First-principles data

1. orthorhombic Au4CdSb3 (space group Cmmm, orthorhombic): r²SCAN volume 22.9 Å³ per atom
2. tetragonal RbMgSb (space group P4/nmm, tetragonal), (100) face, 7.3 Å film: HSEsol+SOC calculated band gap 1.09 eV
3. triclinic yttrium disulfide (space group P-1, triclinic): M06-SX volume 23.1 Å³ per atom
4. L12 TaRh3, Mo_Ta defect, 1 in 8: PET-OMat-S (machine-learned potential) substitution energy 1.61 eV